DFT results

| compound | space group | functional | energy of formation [eV/atom] |
|---|---|---|---|
| PdNi2Ga | P4/mmm | TM | -0.35 |
| In5Sb3Se3 | Pmm2 | HSE06 hybrid DFT | -0.38 |